Q: What does transition-state theory on rev-vdW-DF2//r2SCAN+rVV10 (no better than guessing on published processes) give for the initial uptake of bis(cyclopentadienyl)dimethylhafnium after the inhibitor (dimethylamino)trimethylsilane (100 Pa; a full layer wherever it stays) on pristine Cu(111) compared to a-HfO2 with a surface OH density of 6.7 per nm² (precursor at 10 Pa) (remark: this method missed its lab check on sticking probabilities; first steps on ideal surfaces, not a film's selectivity; one patch of a glass that a learned potential made; the limits are for a further step that takes 1 s or no time; this approach missed its lab check on selectivity; uptake on Cu(111) may be too high; uptake on HfO2 is rough)?
A: The lower limit of log10 of the uptake rate on Cu(111) over that on HfO2 (150 °C) is 12.5, the lower limit of log10 of the uptake rate on Cu(111) over that on HfO2 (250 °C) is 10.1, the upper limit of log10 of the uptake rate on Cu(111) over that on HfO2 (150 °C) is 18.2 and the upper limit of log10 of the uptake rate on Cu(111) over that on HfO2 (250 °C) is 14.8.